First-principles data

RuAl2B6 (R-3m), R-3m order with 58% unlike pairs by PBE → mean atomic volume 9 A^3/atom